Computed values

| formula | system | functional | remark | thermodynamic transition level ε(0/-2) relative to the valence band maximum of amorphous Al2O3 [eV] |
|---|---|---|---|---|
| interstitial O near the interface of amorphous Al2O3 on amorphous SiO2 | 2.7 Å into the amorphous Al2O3 from interface 1, bonded to 1 Al + 1 Si at charge 0, bonded to 3 Al at charge -2 | TASK | one site in one model; includes a wider rearrangement of the stack; the defect moves or rebonds away from this site; not converged with the cell's size; the same calculation in HSE06 missed its lab check | 0.27 |